Computed values

- reaction of gaseous Ti(C6H6)2 with 2 SiH4(g) to give solid TiSi2, 2 C6H6(g) and 4 H2(g): CCSD(T) with measured sublimation enthalpies and rev-vdW-DF2's formation energy of the solid 298 K reaction enthalpy -2.06 eV